copper (Fm-3m, no. 225), Ta_Cu + B_i defect complex, 108-site supercell, pair separation 4.14 Å, 1 common host neighbor, B coordinated by 6 Cu / DFT-r2SCAN / relaxation volume difference ΔΩ_rel (pair minus sum of isolated defects): 0.3 Å^3 / largest displacement among the host lattice atoms: 0.25 Å / QTAIM atomic charge q(Ta): 1.16 e / nearest Ta–Cu separation: 2.57 Å / displacement of Ta from the ideal lattice site: 0.03 Å / QTAIM atomic charge q(B): -0.25 e